Simulation summary

TiWMn (#107)
functional: SCAN+rVV10
volume: 13.9 Å³ per atom

HfNiAuSi2 (I-4m2)
functional: PET-OMat-S (machine-learned potential)
volume: 15.3 Å³ per atom

Zr4TeSe (C2/m)
functional: SevenNet-0 (machine-learned potential)
shear modulus (Hill average): 28.73 GPa
Young's modulus (Hill average): 78.59 GPa
highest zone-centre vibration of the computed cell: 219.6 cm⁻¹
Poisson's ratio (Hill average): 0.368
longitudinal speed of sound in a polycrystal: 4.503 km/s
transverse speed of sound in a polycrystal: 2.059 km/s

MnSeTe, sheet, two layers, parallel, Se over Mn
functional: r²SCAN+rVV10
magnetic moment: 1.04 μB per atom

Rb2TeSeS4 (P1)
functional: r²SCAN
computed band gap: 1.44 eV

AgCu$_2$I$_2$Br$_2$ (#35), superlattice with 1/1 periodicity
functional: LDA
remark: doubtful: the average over energy may be far from the value at the Fermi level itself, and can even change the other way
density of states within about 0.4 eV of the Fermi level: 0.790 states/eV per atom

Cr4Fe2AlGa (Pmmn), 2 + 2 superlattice
functional: SOGGA
density of states within about 0.4 eV of the Fermi level: 0.839 states/eV per atom

Ca$_2$La$_2$Zn$_2$Al (#166), superlattice with 2/2 periodicity
functional: r²SCAN
density: 4.276 g/cm³
mean distance to the nearest neighbour: 3.177 Å
lattice constant a: 5.199 Å
lattice constant c: 25.66 Å
mean distance from Ca to its 7 nearest neighbours: 3.174 Å
mean distance from La to its 7 nearest neighbours: 3.348 Å